First-principles data

Calculations on Pd<sub>4</sub>TaMg<sub>3</sub> in P4/mmm with MACE-MPA-0 (machine-learned potential) (remark: without LO-TO splitting) yield a highest optical phonon frequency at Γ of 270 cm-1.